Computed values

Within DFT-r2SCAN, Au4Pt2La (space group I4/mmm) is found to have an Im ε_inter at ħω = 0.5 eV of 34, an Im ε_inter at ħω = 0.75 eV of 41, an Im ε_inter at ħω = 1 eV of 44, an Im ε_inter at ħω = 1.25 eV of 38, an Im ε_inter at ħω = 1.5 eV of 25 and an Im ε_inter at ħω = 2 eV of 15.